* Ru(0001) with a terrace F density of 1.0 per nm², etch step *RuOF + *F → RuOF2(g) (the Ru is an adatom, and takes F from the terrace), simulation cell with a 1.01 nm² cross-section parallel to the surface: r²SCAN+rVV10 Ru-F distance at the transition state (a bond that the reaction forms) 2.64 Å, Ru-F distance at the transition state (a bond that the reaction breaks, shorter of two) 3.25 Å, Ru-F distance at the transition state (a bond that the reaction breaks, longer of two) 5.46 Å, lower bound on the transition state's imaginary frequency 139 cm-1
* H-passivated Ge(001)-(2×1), reaction SiCl2(g) + H* → SiHCl2* (insertion in a surface bond) at a surface Sn atom next to Ge, cell cross-section 2.56 nm² parallel to the surface: r²SCAN+rVV10 zero-point correction to the activation barrier (from the adsorbed state) -0.02 eV, zero-point correction to the transition-state energy (relative to the separated reactants) 0.02 eV, zero-point correction to the adsorption energy before reaction 0.04 eV, zero-point correction to the reaction energy (from the separated reactants to the product) 0.10 eV
* bixbyite In2O3, germanium–nitrogen defect pair (Ge(In)–N(O)), charge +3, spin 1/2, on the In site with 6 O at a mean 2.19 Å, about C1 symmetry, nucleus: In with 5 O at 2.12 to 2.15 Å, 2.88 Å from the atom with the most spin: HSE06 hybrid DFT (remark: the isotropic part lacks core polarization) isotropic ¹¹⁵In hyperfine coupling a -17.9 MHz, axial ¹¹⁵In hyperfine coupling b (A∥ = a + 2b) 1.27 MHz
* interstitial hydrogen in amorphous indium gallium oxide (In:Ga = 1:1), 180-atom supercell, sample 7: HSE06 hybrid DFT (remark: a learned potential made the glass; the activation energy is too high, to judge by measurements) long-range migration barrier from the deepest site (charge +1) 1.72 eV
* amorphous SiO2 with 4.1 OH per nm², BCl3 adsorbed, 1.45 nm² cell: r²SCAN+rVV10 (remark: one patch of a glass that a learned potential made; the slab has a lower form) shortest distance from the molecule's B to the surface's O 1.53 Å, shortest distance from the molecule's Cl to the surface's H 2.31 Å, elongation of the molecule's most stretched B-Cl bond on adsorption 9 %, net Bader charge of the adsorbed molecule 0.01 e
* Ta4N3 (I4/mmm), tungsten diffusing interstitially, atomically ordered alloy: RPBE on r²SCAN geometries (remark: not checked against measurements) migration barrier (within the (001) plane) 2.24 eV, migration barrier (in all three dimensions) 2.46 eV, solution energy at the highest saddle (against bulk W) 10.97 eV
* an O vacancy with 2 N in place of 2 O beside it near the interface of amorphous HfO2 on amorphous InGaZn4O7, 0.6 Å into the amorphous InGaZn4O7 from interface 1: HSE06 hybrid DFT (remark: one site in one model; a metastable level; the glass itself may hold the carrier; includes a wider rearrangement of the stack; this method missed its lab check) transition level above valence band of amorphous InGaZn4O7 (+1/0) 1.55 eV
* bare W(110), reaction [C5H13O2Si]* + Hf(OtBu)4 → OtBu* + [C5H13O2Si]Hf(OtBu)3* (Hf(OtBu)4 = tetrakis(tert-butoxo)hafnium) at a full inhibitor layer of trimethoxy(propyl)silane (bound by Si(nPr)(OMe)3 → SiC5H13O2* + CH2O* + ½ H2; 2.0 per nm²), 1.48 nm² cell, gas at 10 Pa: transition-state theory on rev-vdW-DF2//r²SCAN+rVV10 (remark: not checked against measurements; from a constrained structure, not a true saddle; the final products' energy is unknown; with estimated vibrations) log10 of the net rate per site in s⁻¹, ignoring competing reactions (150 °C) -61.0, log10 of the net rate per site in s⁻¹, ignoring competing reactions (250 °C) -50.8, log10 of the net rate per site in s⁻¹, ignoring competing reactions (350 °C) -43.8
* the reaction NHNH* → 2 NH* on Rh(111): rev-vdW-DF2 (remark: not checked against measurements) reaction energy (each species adsorbed separately) -1.73 eV
* the aqueous conversion of [Cu(C4H2O4)(H2O)3] (square pyramidal, doublet, ligand bound by 2 carboxyl O) to [Cu(C4H2O4)(H2O)5] (octahedral, doublet, ligand bound by 1 carboxyl O), balanced by liquid water; ligand, in any protonation state: maleate: r²SCAN-D4/SMD//B3LYP-D4 with no outer waters (remark: not checked against measurements) standard Gibbs energy change at 25 °C 16.4 kJ/mol
* amorphous Si3N4 with 4.3×10¹⁴ cm⁻² NH2 and 4.3×10¹⁴ cm⁻² NH, Hf(NO3)4 adsorbed, cell footprint 1.16 nm²: HSE06-D3(BJ)//r²SCAN+rVV10 (remark: not checked against measurements; one patch of a glass that a learned potential made; the slab has a lower form) molecular adsorption energy (negative if bound) -1.85 eV
* monoclinic ZrO2 (P21/c), Co on Zr's site, net spin 4 μB at charge +1 and 5 μB at charge 0: DD-r²SCAN (remark: the same atoms are lower as another defect; the spin is unsure; such values missed their lab check) vertical emission energy if radiative (electron capture at charge +1) 4.15 eV